Computed values

[r²SCAN] monoclinic La8RhAg2 [C2/m]: unscreened plasma energy of free electrons = 2.23 eV, least unscreened plasma energy over polarisations = 1.99 eV, lowest plasmon = 11.05 eV, plasmonic quality −ε1/ε2 at 633 nm = 0.52, sunlight absorbed by an opaque piece = 35 %, daylight through a 10 nm film = 24 %
[r²SCAN] hexagonal YFe6Sn6 [P6/mmm]: unscreened plasma energy of free electrons = 2.31 eV, least unscreened plasma energy over polarisations = 2.15 eV, lowest plasmon = 15.60 eV, sunlight absorbed by an opaque piece = 46 %, daylight through a 10 nm film = 21 %, width of hyperbolic range = 0.00 eV
[r²SCAN] tetragonal Sr2MgPd3As4 [P-4m2]: unscreened plasma energy of free electrons = 3.65 eV, least unscreened plasma energy over polarisations = 2.22 eV, lowest plasmon = 13.63 eV, plasmonic quality −ε1/ε2 at 633 nm = 0.53, sunlight absorbed by an opaque piece = 46 %, daylight through a 10 nm film = 64 %
[r²SCAN] PuSi2 [I41/amd]: unscreened plasma energy of free electrons = 2.03 eV, lowest plasmon = 16.11 eV, sunlight absorbed by an opaque piece = 43 %, daylight through a 10 nm film = 20 %, mean interband ε2 from 800 to 2500 nm = 39
[r²SCAN] Ru2TaIn [P4/mmm]: unscreened plasma energy of free electrons = 2.16 eV, least unscreened plasma energy over polarisations = 1.33 eV, lowest plasmon = 16.84 eV, sunlight absorbed by an opaque piece = 47 %, daylight through a 10 nm film = 13 %, width of hyperbolic range = 0.00 eV
[r²SCAN] monoclinic Pd3Au2Zn2 [C2/m]: unscreened plasma energy of free electrons = 6.43 eV, least unscreened plasma energy over polarisations = 5.82 eV, plasmonic quality −ε1/ε2 at 633 nm = 0.36, sunlight absorbed by an opaque piece = 33 %, daylight through a 10 nm film = 30 %, width of hyperbolic range = 0.00 eV
[r²SCAN] SrSn [Cmcm]: unscreened plasma energy of free electrons = 2.53 eV, least unscreened plasma energy over polarisations = 1.72 eV, lowest plasmon = 11.27 eV, sunlight absorbed by an opaque piece = 60 %, daylight through a 10 nm film = 26 %, width of hyperbolic range = 0.00 eV
[r²SCAN+rVV10] tetragonal CaSnP [P4/nmm]: unscreened plasma energy of free electrons = 4.49 eV, least unscreened plasma energy over polarisations = 1.85 eV, lowest plasmon = 1.76 eV, width of clear window above plasmon = 0.00 eV, sunlight absorbed by an opaque piece = 53 %, daylight through a 10 nm film = 44 %
[r²SCAN] monoclinic Pd4Au3Al2 [C2/m]: unscreened plasma energy of free electrons = 5.98 eV, least unscreened plasma energy over polarisations = 4.58 eV, plasmonic quality −ε1/ε2 at 633 nm = 0.59, sunlight absorbed by an opaque piece = 33 %, daylight through a 10 nm film = 33 %, width of hyperbolic range = 0.00 eV
[r²SCAN] orthorhombic TaRuRhPt [Pmmm]: unscreened plasma energy of free electrons = 5.24 eV, least unscreened plasma energy over polarisations = 4.80 eV, lowest plasmon = 13.56 eV, sunlight absorbed by an opaque piece = 39 %, daylight through a 10 nm film = 8 %, width of hyperbolic range = 0.00 eV
[r²SCAN] tetragonal IrPdIn2 [P4/mmm]: unscreened plasma energy of free electrons = 6.05 eV, least unscreened plasma energy over polarisations = 5.45 eV, lowest plasmon = 14.47 eV, sunlight absorbed by an opaque piece = 44 %, daylight through a 10 nm film = 31 %, width of hyperbolic range = 0.00 eV
[r²SCAN] monoclinic W2Rh3Ir3 [Pm]: unscreened plasma energy of free electrons = 4.53 eV, least unscreened plasma energy over polarisations = 4.22 eV, sunlight absorbed by an opaque piece = 38 %, daylight through a 10 nm film = 9 %, width of hyperbolic range = 0.00 eV, mean interband ε2 from 800 to 2500 nm = 39
[r²SCAN] orthorhombic Co5Pd [Cmmm]: unscreened plasma energy of free electrons = 6.83 eV, least unscreened plasma energy over polarisations = 6.62 eV, plasmonic quality −ε1/ε2 at 633 nm = 0.46, sunlight absorbed by an opaque piece = 29 %, daylight through a 10 nm film = 20 %, width of hyperbolic range = 0.00 eV
[r²SCAN] tetragonal MgCo4P2 [P4_2/mnm]: unscreened plasma energy of free electrons = 2.63 eV, least unscreened plasma energy over polarisations = 2.25 eV, lowest plasmon = 20.35 eV, plasmonic quality −ε1/ε2 at 633 nm = 0.27, sunlight absorbed by an opaque piece = 40 %, daylight through a 10 nm film = 23 %
[r²SCAN] tetragonal CuGeP2 [I-42d]: unscreened plasma energy of free electrons = 4.41 eV, least unscreened plasma energy over polarisations = 4.28 eV, lowest plasmon = 1.93 eV, width of clear window above plasmon = 0.00 eV, sunlight absorbed by an opaque piece = 52 %, daylight through a 10 nm film = 73 %
[r²SCAN] rhombohedral SrRh2Cu [R3m]: unscreened plasma energy of free electrons = 3.73 eV, least unscreened plasma energy over polarisations = 1.91 eV, lowest plasmon = 7.24 eV, sunlight absorbed by an opaque piece = 47 %, daylight through a 10 nm film = 24 %, width of hyperbolic range = 0.00 eV
[r²SCAN] tetragonal Ca2CuIn6Sn2 [P4/mmm]: unscreened plasma energy of free electrons = 6.01 eV, lowest plasmon = 11.86 eV, plasmonic quality −ε1/ε2 at 633 nm = 0.87, sunlight absorbed by an opaque piece = 22 %, daylight through a 10 nm film = 17 %, width of hyperbolic range = 0.00 eV
[r²SCAN] orthorhombic Ni2GaSi3 [C222_1]: unscreened plasma energy of free electrons = 4.79 eV, least unscreened plasma energy over polarisations = 3.52 eV, lowest plasmon = 19.23 eV, sunlight absorbed by an opaque piece = 46 %, daylight through a 10 nm film = 23 %, width of hyperbolic range = 0.00 eV
[r²SCAN] tetragonal LaCo2Al9 [I4_1/amd]: unscreened plasma energy of free electrons = 2.37 eV, least unscreened plasma energy over polarisations = 1.74 eV, lowest plasmon = 15.69 eV, plasmonic quality −ε1/ε2 at 633 nm = 0.03, sunlight absorbed by an opaque piece = 39 %, daylight through a 10 nm film = 17 %
[r²SCAN] tetragonal PrNi2Si2 [I4/mmm]: unscreened plasma energy of free electrons = 4.90 eV, least unscreened plasma energy over polarisations = 4.51 eV, lowest plasmon = 16.07 eV, plasmonic quality −ε1/ε2 at 633 nm = 0.00, sunlight absorbed by an opaque piece = 45 %, daylight through a 10 nm film = 45 %
[r²SCAN+rVV10] rhombohedral Sr2CuAl [R3m]: unscreened plasma energy of free electrons = 3.42 eV, least unscreened plasma energy over polarisations = 3.03 eV, lowest plasmon = 9.69 eV, plasmonic quality −ε1/ε2 at 633 nm = 1.7, sunlight absorbed by an opaque piece = 32 %, daylight through a 10 nm film = 58 %
[r²SCAN] orthorhombic CaCu2Au10 [Fmmm]: unscreened plasma energy of free electrons = 5.45 eV, least unscreened plasma energy over polarisations = 5.30 eV, plasmonic quality −ε1/ε2 at 633 nm = 1.2, sunlight absorbed by an opaque piece = 28 %, daylight through a 10 nm film = 40 %, width of hyperbolic range = 0.00 eV
[r²SCAN] rhombohedral BaMgAg4Zn2 [R-3m]: unscreened plasma energy of free electrons = 5.47 eV, least unscreened plasma energy over polarisations = 3.77 eV, lowest plasmon = 7.79 eV, plasmonic quality −ε1/ε2 at 633 nm = 1.9, sunlight absorbed by an opaque piece = 22 %, daylight through a 10 nm film = 40 %
[r²SCAN] tetragonal MnNiIr2 [P4/mmm]: unscreened plasma energy of free electrons = 6.16 eV, least unscreened plasma energy over polarisations = 5.60 eV, plasmonic quality −ε1/ε2 at 633 nm = 0.22, sunlight absorbed by an opaque piece = 30 %, daylight through a 10 nm film = 11 %, width of hyperbolic range = 0.00 eV
[r²SCAN] tetragonal BaAl2Si2 [I4/mmm]: unscreened plasma energy of free electrons = 2.93 eV, least unscreened plasma energy over polarisations = 2.73 eV, lowest plasmon = 12.57 eV, sunlight absorbed by an opaque piece = 57 %, daylight through a 10 nm film = 25 %, width of hyperbolic range = 0.00 eV
[r²SCAN] Ag2Zn5Al [Pbam]: unscreened plasma energy of free electrons = 8.20 eV, least unscreened plasma energy over polarisations = 7.23 eV, lowest plasmon = 11.40 eV, plasmonic quality −ε1/ε2 at 633 nm = 2.0, sunlight absorbed by an opaque piece = 15 %, daylight through a 10 nm film = 22 %
[r²SCAN] VRuIrAl [F-43m]: unscreened plasma energy of free electrons = 2.28 eV, lowest plasmon = 20.35 eV, sunlight absorbed by an opaque piece = 46 %, daylight through a 10 nm film = 12 %, mean interband ε2 from 800 to 2500 nm = 15
[r²SCAN] tetragonal Hf2Pt2Sn [P4/mbm]: unscreened plasma energy of free electrons = 4.48 eV, least unscreened plasma energy over polarisations = 3.35 eV, lowest plasmon = 16.07 eV, sunlight absorbed by an opaque piece = 41 %, daylight through a 10 nm film = 19 %, width of hyperbolic range = 0.00 eV
[r²SCAN] tetragonal TaNb3Ru4 [P4/mmm]: unscreened plasma energy of free electrons = 5.52 eV, least unscreened plasma energy over polarisations = 5.02 eV, lowest plasmon = 10.36 eV, sunlight absorbed by an opaque piece = 39 %, daylight through a 10 nm film = 16 %, width of hyperbolic range = 0.00 eV
[r²SCAN+rVV10] rocksalt TbBi: unscreened plasma energy of free electrons = 2.39 eV, lowest plasmon = 12.98 eV, sunlight absorbed by an opaque piece = 58 %, daylight through a 10 nm film = 32 %, mean interband ε2 from 800 to 2500 nm = 11
[r²SCAN] Ir2SnSi2 [I4/mmm]: unscreened plasma energy of free electrons = 5.80 eV, least unscreened plasma energy over polarisations = 3.90 eV, lowest plasmon = 20.11 eV, plasmonic quality −ε1/ε2 at 633 nm = 0.25, sunlight absorbed by an opaque piece = 37 %, daylight through a 10 nm film = 34 %
[r²SCAN] cubic La4RuIn [F-43m]: unscreened plasma energy of free electrons = 1.54 eV, lowest plasmon = 10.64 eV, plasmonic quality −ε1/ε2 at 633 nm = 0.14, sunlight absorbed by an opaque piece = 38 %, daylight through a 10 nm film = 20 %, mean interband ε2 from 800 to 2500 nm = 51